Simulation summary

Calculations on TiNiGe (Pnma, No. 62) (-1.5% isotropic strain within the (001) plane) with AM05 yield a V/N of 13.3 Å^3/atom.